crystal; system; functional; remark; result
a free-standing (100) film of 3 cation layers cut from monoclinic (P21/c) HfO2; bare; one-shot HSE06 on r²SCAN+rVV10 orbitals and geometries; "not checked against measurements; it may have no barrier to the lower form; only metastable; the k-mesh can miss a band edge"; "electron affinity (EA) from the bulk conduction band minimum, higher-vacuum-level face 3.07 eV; electron affinity χ of the lower-E_vac face, referenced to the bulk conduction band minimum 1.93 eV"
unsupported (111) nanosheet comprising 5 cationic layers of orthorhombic Pca21-Hf0.5Zr0.5O2; polar axis c, Hf and Zr in alternate planes, with 3 NH3 taken up on each face per 45 Å² cell; one-shot HSE06 on r²SCAN+rVV10 orbitals and geometries; "not checked against measurements; sensitive to the arrangement of H; the k-mesh can miss a band edge"; "electron affinity E_vac − EC (bulk EC, surface with positive bound polarization charge) -1.09 eV; bulk-referenced electron affinity (negative polarization face) 0.24 eV"
vacuum-separated ZrO2 (010) slab containing 3 cation layers and constructed from the monoclinic structure (space group P21/c); bare; one-shot HSE06 on r²SCAN+rVV10 orbitals and geometries; "not checked against measurements; it may have no barrier to the lower form; only metastable; the k-mesh can miss a band edge"; Eea relative to the bulk conduction-band edge (mean of both sides) 3.58 eV